Simulation summary

According to r²SCAN, Sc₄IrAg₃ (space group P4/mmm) has a Fermi-level density of states of 0.72 per eV per atom.

At the r²SCAN level, KN₃O₄ (space group P2₁/c) shows an electron band mass of 15.00 m₀.

At the r²SCAN level, La₃Ni₄As₄ (space group Immm) shows a CIELAB lightness L* of 72, an a* of 0.00, a CIELAB yellow-blue coordinate b* of 5 and a C* (CIELAB color) of 5.

At the r²SCAN level, Ta9Nb2 (space group C2/m) shows a modulus of rigidity of 60.6 GPa, a Young's modulus of elasticity of 165 GPa, a Poisson's ratio of 0.36, a density ρ of 15.2 g/cm³, a bulk modulus of 197 GPa and a universal elastic anisotropy index of 0.03.